Computed values

Q: What does DD-PBE0 on HSE06 geometries give for Li on Al's site next to Zn on Al's site in wurtzite AlN in P63mc (charge 0, spin 3/2, about Cs symmetry, nucleus: Al with 4 N at 1.87 to 1.89 Å, 1.89 Å from the atom with the most spin, mean of 2 alike, the lower in isotropic coupling's size of 2 such)?
A: The quadrupole coupling eQVzz/h of ²⁷Al is 4.05 MHz and the net spin on the atom (in its Voronoi cell) is -0.002 electrons.